DFT results

Sc3AlN4 (space group R-3m), (11-20) surface plane, 4.7 Å film
functional: PET-OMat-S+D3(BJ) (machine-learned potential)
surface energy: 3.38 J/m2

Ag2Ti2SiGe (space group Pmn21), neutral Ti_Ag (next to 2 Ag, 3 Ge, 1 Si and 6 Ti), 24-atom cell
functional: r2SCAN meta-GGA
mean outward shift of the defect site's first shell of neighbours: -0.033 Å
largest shift of a host atom: 0.091 Å

CoAl (space group R-3m), (11-20) surface plane, 8.1 Å film
functional: DFT (PBE)
surface energy: 1.81 J/m2

Ge2Si5 (space group C2/m), neutral Ge_Si (site 2 of 5), 42-atom cell
functional: PBE0@PBE
calculated widest gap near the Fermi level: 1.720 eV
calculated gap between filled and empty levels: 1.720 eV

δ′-Ti2N
functional: BLYP
density of states within about 0.2 eV of the Fermi level: 0.476 states/eV per atom

BiSbTe3 (space group C2/m), neutral V_Bi, 30-atom cell
functional: DFT-LDA
calculated widest gap near the Fermi level: 0.337 eV
calculated gap between filled and empty levels: 0.000 eV

WN (space group P63mc), C_N, 1 in 18
functional: r2SCAN meta-GGA
density of states within about 0.4 eV of the Fermi level: 0.629 states/eV per atom

PtPdCu2 (space group C2/m), (010) surface plane, 5.5 Å film
functional: DFT (PBE)
remark: doubtful
density of states within about 0.2 eV of the Fermi level: 0.738 states/eV per atom

Th2AsPTe2 (space group P-4m2)
functional: SevenNet-l3i5 (machine-learned potential)
volume: 27.0 Å³/atom

AlP, 2D form
functional: r2SCAN meta-GGA
ionization energy: 5.55 eV

CsTlSnCl6 (space group F-43m)
functional: DFT-LDA
bulk modulus: 31 GPa

Pd2InSb (space group P4/mmm), neutral Sb vacancy, 32-atom cell, from the pure elements
functional: DFT (PBEsol)
defect formation energy: 0.70 eV